With DFT-PBEsol, we obtain for Mo2TiTa (space group Cmmm, orthorhombic) (on the lattice of TaWMo2) a phonon-limited resistivity at 300 K of 17.8 μΩ cm.
Calculations on NbHf3CN3 (space group Pmm2, orthorhombic) with DFT-PBEsol yield a phonon-limited resistivity at 300 K of 24.9 μΩ cm.
With DFT-PBEsol, we obtain for Sc2IrAg (space group Fm-3m) a phonon-limited resistivity at 300 K of 12.5 μΩ cm.
Calculations on AuMoZr2 (space group Fm-3m, cubic) (on the lattice of Ti2MoAu) with DFT-PBEsol yield a phonon-limited resistivity at 300 K of 15.4 μΩ cm.
With DFT-PBEsol, we obtain for AuCuSb2 (space group Amm2) a phonon-limited resistivity at 300 K of 12.9 μΩ cm.
With DFT-PBEsol, we obtain for Mo (+1% uniaxial strain along [110]) a phonon-limited resistivity at 300 K of 5.3 μΩ cm. As measured, unstrained Mo (Im-3m) has a resistivity of 5.2 μΩ cm (bulk).
Calculations on CuLi2 (space group I4/mmm, tetragonal) with DFT-PBEsol yield a phonon-limited resistivity at 300 K of 8.4 μΩ cm.
Calculations on Al2Ni3Y (space group Cmmm, orthorhombic) with DFT-r2SCAN yield a phonon-limited resistivity at 300 K of 15.7 μΩ cm.